Task: estimate the r²SCAN result for dhcp Y.
Answer: intraband plasma frequency 2.38 eV, √⟨v_F²⟩ 2.33 ×10⁵ m/s, ρ·λ 21.5 ×10⁻¹⁶ Ω m², minimum unscreened plasma frequency 1.79 eV, largest intraband plasma frequency 2.63 eV and ρ_0λ along the best axis 18.3 ×10⁻¹⁶ Ω m²

Q: What does r²SCAN give for Ag4RuLa5 in P4/mmm?
A: The lanthanum 5d density of states at the Fermi energy per eV per lanthanum atom is 1.02, the lanthanum 4f density of states at the Fermi energy per eV per lanthanum atom is 0.11, the ruthenium 4d density of states at the Fermi energy per eV per ruthenium atom is 0.55 and the silver 4d density of states at the Fermi energy per eV per silver atom is 0.073.